When B at the Si position next to an O antisite on the N site in sinoite (Si2N2O) (charge -1, spin 1/2, about C1 symmetry, nucleus: B with 1 O at 1.44 Å, 2 N at 1.54 Å and 1 Si at 2.27 Å, part of the defect and with the most spin) is calculated with r2SCAN on HSE06 geometries (remark: this charge is never the stable one), the ¹¹B quadrupolar coupling constant CQ is -0.27 MHz and the atomic spin population (Voronoi partitioning) is 0.495 electrons. When Be at the B position next to a N-site vacancy in zinc-blende BN (charge +1, spin 1/2, about C3v symmetry, nucleus: B with 3 N at 1.49 Å, with the most spin, mean of 3 alike) is calculated with r2SCAN on HSE06 geometries, the ¹¹B quadrupolar coupling constant CQ is 3.38 MHz and the atomic spin population (Voronoi partitioning) is 0.196 electrons. We ran r2SCAN on HSE06 geometries on substitutional B next to substitutional Te in diamond cubic Si (space group Fd-3m) (charge 0, spin 1/2, about Cs symmetry, nucleus: B with 3 Si at 2.07 Å and 1 Te at 2.40 Å, part of the defect, 4.24 Å from the atom with the most spin) (remark: the cell is far too small for this state; sensitive to the k-mesh) and found that its ¹¹B quadrupolar coupling constant CQ is 2.42 MHz and its atomic spin population (Voronoi partitioning) is 0.050 electrons.